Computed values

* PbGe3 in P-4m2: BLYP DOS within ~0.2 eV of EF 0.195 states/eV per atom, mean Fermi speed 5.809 10⁵ m/s
* Mg2C3 in Pnnm: DFT-PBEsol electron effective mass 0.45 m_e
* Sc2CoAl in P4/mmm: PBEsol+SOC DOS within ~0.2 eV of EF 0.533 states/eV per atom, maximum spin magnetic moment on a single atom 0.729 μB, largest magnitude of the atomic orbital moment μL 0.036 μB
* Na2CuF4 in P21/c, ε_biax = +1.2% in the (010) plane: DFT (r2SCAN) maximum first-shell bond length around fluorine 1.944 Å
* ordered Cd0.25Hg0.25Zn0.5S in P1: Stillinger-Weber (force field) incompressibility 76 GPa
* PbAs2S4 in R-3m: r2SCAN+rVV10 enthalpy of formation -0.2 eV atom⁻¹
* rocksalt gallium telluride in Fm-3m, [110] axis strained by +1%, remaining dimensions unchanged: DFT (r2SCAN) DOS within ~0.2 eV of EF 0.399 states/eV per atom, mean Fermi speed 11.29 10⁵ m/s, strain-induced change in total energy 0.560 meV/atom, uniaxial stress (+ tensile, − compressive) 0.780 GPa
* TiPt3Al5 in Imm2: WC (remark: doubtful: it includes the strain energy of another functional's geometry) enthalpy of formation -0.8 eV atom⁻¹
* ordered AlP0.25As0.25Sb0.5 in Cm, [001] axis strained by +3%, remaining dimensions unchanged: DFT (r2SCAN) (remark: doubtful) electron effective mass 0.34 m_e
* Zr4HfTaMo2C8 in C2/m, -2% biaxial strain in the (001) plane: DFT-PBEsol DOS within ~0.4 eV of EF 0.320 states/eV per atom, strain-induced change in total energy 17.05 meV/atom, average in-plane stress (tensile positive) -11.88 GPa
* Zr2GaB in R-3m: r2SCAN+rVV10 average volume per atom 18 Å3/atom
* LiVPO5 in Aem2: DFT-PBEsol net magnetization 0.1 Bohr magnetons per atom